At the PBE level, Pb2RuSnO6 (I4/m) shows a lattice constant a of 5.686 angstrom, a c lattice constant of 8.290 angstrom, a density ρ of 9.048 g/cc, an avg. NN distance r$_{NN}$ of 2.143 angstrom and an average nearest-neighbor distance around Pb (CN = 8) of 2.721 angstrom.
According to PBEsol, Zr$_3$C$_2$N (P6$_3$22) has a calculated energy band gap of 0.00 eV.
At the r2SCAN level, a neutral O vacancy (site 2 of 4) in HfSi3O8 (P2) (24-atom cell) shows a calculated width of the largest electronic gap close to E$_F$ of 3.402 eV and a calculated E$_{LUMO}$ − E$_{HOMO}$ of 3.402 eV.
According to PBEsol, In$_2$Ga$_3$BAl$_2$P$_8$ (Pm) has a direction-averaged hole mass m$_h$ (harmonic mean) of 0.243 m_e, a G$_{Hill}$ of 47.00 GPa, a polycrystalline Young's modulus (Hill) of 118.9 GPa, a maximum zone-centre phonon frequency ω$_{max}$ of the modelled cell of 606.3 cm^-1, a ΔE$_{mix}$ vs. Amm2 InGa$_2$AlP$_4$ and Amm2 InB$_2$AlP$_4$ of 20.63 meV per atom and a ν (Hill average) of 0.265.
At the LDA level, a neutral Al vacancy defect ($\mathrm{v_{Al}}$) in Ga$_3$AlN$_3$P (P3m1) (periodic cell with 32 atoms) shows an average DOS within approximately ±0.4 eV of the Fermi level of 0.092 states/eV per atom.
At the r2SCAN level, a (010) slab of Ge3SSeTe (Cm) (film thickness 4.0 Å) (remark: doubtful: it includes the strain energy of another functional's geometry) shows a surface formation energy of 0.19 J/m2.
According to PBEsol, hydrophilite (calcium chloride) has an enthalpy of formation of -2.44 eV per atom. Measurements on it find a formation enthalpy of -798 kJ/mol (298 K).
At the HSE06@PBE level, NaLiClBr (R3m) shows a calculated width of the largest electronic gap close to E$_F$ of 5.597 eV and a calculated E$_{LUMO}$ − E$_{HOMO}$ of 5.597 eV.
At the PBE level, a neutral Al vacancy defect ($\mathrm{v_{Al}}$) in Zr$_2$Al (I4/mcm) (periodic cell with 24 atoms) shows a mean outward displacement of first-shell atoms from the defect site of 0.000 angstrom and a displacement d$_{max}$ of the most displaced host atom of 0.031 angstrom.
According to rigid-ion Morse (force field), SnGe$_3$O$_8$ (P2) has a mean atomic volume of 9.9 Å³/atom.
According to PBEsol, the (100) surface of SnSiO4 (Pmn21) (4.4 Å film) has a valence band maximum below the vacuum level of 6.88 eV.
At the LDA level, Bi substituting for Se (next to 3 Mo) in TaMoS2Se2 (P3m1) (1 in 8) (remark: doubtful: it includes the strain energy of another functional's geometry) shows a substitution energy of 1.89 eV.